Calculated properties

Within transition-state theory on ωB97M-V//r2SCAN+rVV10, the reaction CCTBA → Co2(CO)5(C6H10)* + CO (CCTBA = dicobalt hexacarbonyl tert-butylacetylene) on amorphous SiO₂ surface bearing 4.1 OH groups per nm² (cell footprint 1.45 nm², gas pressure set to 10 Pa) (remark: r2SCAN+rVV10 missed its lab check on sticking probabilities; a lower path may exist; its electronic state is in doubt; one patch of a glass that a learned potential made; the saddle may be that of another motion; the slab has a lower form) is found to have a log10 of the site-normalised net rate (s⁻¹) at 150 °C, parallel reactions not considered of -5.7, a log10 of the site-normalised net rate (s⁻¹) at 250 °C, parallel reactions not considered of -4.7, a log10 of the site-normalised net rate (s⁻¹) at 350 °C, parallel reactions not considered of -4.0 and a log10 of the site-normalised net rate (s⁻¹) at 450 °C, parallel reactions not considered of -3.5.